| formula | symmetry | case | theory | remark | result |
|---|---|---|---|---|---|
| Ta(CH₃)₃Cl₂(a) → Ta(CH₃)₂Cl₂(a) + CH₃(a) on Si-terminated TaSi₂(101̄2) with 3.9 adsorbed N(CH₃)₂ per nm² | - | 1.53 nm² of surface per periodic cell | rev-vdW-DF2 | this method missed its lab check on clean surfaces' barriers; the layer rearranges into a higher form than its reference, and a lower one may exist; getting through the layer probably has a higher barrier | activation barrier relative to the adsorbed reactant 2.21 eV; transition-state energy relative to the gas-phase reactant 1.73 eV |
| Al3Sc | Pm-3m | L12 structure, in biaxial tension in (111), equal strains in the plane, free along its normal | r²SCAN | past the first instability in r2SCAN | length of the most stretched Al–Al bond at 24% biaxial strain 3.580 Å; length of the most stretched Al–Al bond at 26% biaxial strain 3.638 Å |
| Si(110)–SiO₂ interface | - | Si atom (bonded to 2 O at 1.60 to 1.61 Å, 1 Cl at 2.03 Å and 1 Si at 2.32 Å; bonded to the added Cl; 1.3 Å into the amorphous SiO2 from the interface) at a Si dangling bond (backed by two O and one Si) with added Cl (charge 0; 1.8 Å into the amorphous SiO2 from the interface) in a stack | PBEsol ΔSCF on HSE06 geometries | atoms' shifts narrowly missed their lab check; one small model of the interface; the frozen core made Si's shifts 12% too large in test molecules; includes this model's interface dipole | binding-energy shift of the Si 2p photoemission line from its mean position in the defect-free Si interior 2.31 eV; Si 2p ΔBE (initial-state part, ref. mean BE inside the Si without the defect) 1.16 eV; core-hole relaxation contribution to the Si 2p photoelectron binding-energy shift, with zero at the mean line inside the defect-free silicon 1.15 eV |
| Hf at the CSL interface of Cu(111) with two graphene layers | - | 1 solute per 0.66 nm², 12:13 surface-cell coincidence, twist 16.1°, graphene strain -1.5% and -1.5% | RPBE+D4 | the same calculation in r2SCAN missed its lab check; an idealized interface, with no sites tried inside the graphene | Rice–Wang ΔW_sep per solute atom (solute on the graphene fracture surface, < 0 if embrittling) 4.88 eV |